Calculated properties

compound, symmetry, system, theory, remark, result
Si, #227, "Re dopant on the Si lattice site at the Shockley partial with 30° between its line and Burgers vector, Burgers vector 1/6⟨112⟩, line along ⟨110⟩, glide plane (111), core structure: glide set, with its core atoms paired along the line, one defect per 15.4 Å of line", dielectric-dependent r2SCAN hybrid on r2SCAN geometries, the same calculation in r2SCAN missed its lab check, "dislocation binding energy of the defect with charge -1, positive if attractive 0.35 eV"
GaN, #186, "Li replacing Ga at an edge-type threading dislocation with an a-type Burgers vector, Burgers vector 1/3⟨11-20⟩, line along [0001], glide plane (1-100), core structure: 5/7 ring, one defect per 10.4 Å of line", HSE06 on r2SCAN geometries, the same calculation in r2SCAN missed its lab check in Si, "binding energy to the dislocation, positive if they attract, Fermi level 51% of the way up the gap, charge 0 at the core and -2 in the bulk 2.99 eV; dislocation binding energy of the defect with charge 0, positive if attractive 4.66 eV; dislocation binding energy of the defect with charge -2, positive if attractive 0.98 eV"
SiC, #186, "interstitial lithium at the basal 90° Shockley partial with an silicon core, 4H polytype, Burgers vector 1/3⟨1-100⟩, line along ⟨11-20⟩, glide plane (0001), core structure: glide set, with the single-period reconstruction, one defect per 12.3 Å of line", dielectric-dependent r2SCAN hybrid on r2SCAN geometries, "the same calculation in r2SCAN missed its lab check in Si; the clean core has a lower form, which was corrected for", "dislocation binding energy of the defect with charge +1, positive if attractive 0.34 eV"
GaAs, #216, "Fe on Ga's site at the As core of the perfect 60° dislocation, Burgers vector 1/2⟨110⟩, line along ⟨110⟩, glide plane (111), core structure: glide set, with a 5/7 ring and a single period, one defect per 16.0 Å of line", HSE06 on r2SCAN geometries, the same calculation in r2SCAN missed its lab check in Si, "dislocation binding energy of the defect with charge 0, positive if attractive 0.37 eV"
InP, #216, "Be on In's site at the P core of the perfect 60° dislocation, Burgers vector 1/2⟨110⟩, line along ⟨110⟩, glide plane (111), core structure: glide set, with a 5/7 ring and a single period, one defect per 16.7 Å of line", dielectric-dependent r2SCAN hybrid on r2SCAN geometries, "the same calculation in r2SCAN missed its lab check in Si; includes the potential of a charged line, which depends on the cell", "binding energy to the dislocation, positive if they attract, Fermi level 63% of the way up the gap, charge +1 at the core and -1 in the bulk 0.44 eV"
Ge, #227, "nitrogen on the germanium site at the undissociated screw dislocation, Burgers vector 1/2⟨110⟩, line along ⟨110⟩, core structure: glide set, reconstructed with a double period, one defect per 16.1 Å of line", r2SCAN meta-GGA, this method missed its lab check in Si; the clean dislocation would itself be charged, "dislocation binding energy of the defect with charge -1, positive if attractive 1.61 eV"
AlAs, F-43m, "interstitial Zn at the Al core of the 30° Shockley partial, Burgers vector 1/6⟨112⟩, line along ⟨110⟩, glide plane (111), core structure: glide set, with its core atoms paired along the line, one defect per 16.1 Å of line", HSE06 on r2SCAN geometries, the same calculation in r2SCAN missed its lab check in Si, "dislocation binding energy of the defect with charge 0, positive if attractive 1.06 eV"
AlN, P63mc, "As on N's site at the threading mixed (a+c) dislocation, Burgers vector 1/3⟨11-23⟩, line along [0001], glide plane (1-100), lowest core structure found, one defect per 10.0 Å of line", HSE06 on r2SCAN geometries, "the same calculation in r2SCAN missed its lab check in Si; the core shifts or is rebuilt, so it depends on the defects' spacing; may not be converged with the cell's size", "Eb to the dislocation (Eb > 0 attractive), EF − E_VBM = 1.35 eV 6.05 eV; Eb to the dislocation (Eb > 0 attractive), EF − E_VBM = 4.15 eV 5.32 eV"